DFT results

1. Cu3Ni3Ti2(10-10) surface (space group R32), thickness t = 7.8 Å: HISS work function 4.28 eV